Computed values

| Compound | System | Theory | Remark | Minimum Si–Si bond length [Å] | d_max(Si–Si) [Å] | Distance from Si to the bonded Si atom of the adsorbate [Å] |
|---|---|---|---|---|---|---|
| pristine p(2×2)-reconstructed Si(100) with buckled dimers | surface Si atom (bonded to 3 Si, and to Si of the adsorbate; 0.3 Å below the adsorbate-free surface's top heavy atom) beside reacted trisilylamine (split into H8NSi3 (on Si) and H (on Si)), at a coverage of 0.85/nm² | r2SCAN+rVV10 | other products may be lower | 2.36 | 2.41 | 2.33 |